Q: What does LDA give for TiMo3N4 in P-3m1 (under biaxial strain of +1% in the (0001) plane)?
A: The strain component in the direction normal to (0001) is -0.532 %.

Task: estimate the PBE result for ordered Ga0.125Al0.875N in P3m1 (under biaxial strain of -1.5% in the (0001) plane).
Answer: strain component in the direction normal to (0001) 0.773 %